DFT results

[GGA-PBEsol] Al2InNi5 (space group Cmmm): calculated band gap = 0.0 eV
[SevenNet-l3i5 (machine-learned potential)] AlCuNb (space group I4mm), neutral antisite copper on the niobium sublattice, 27-atom supercell, referenced to the pure elements: ΔE_f = 0.0 eV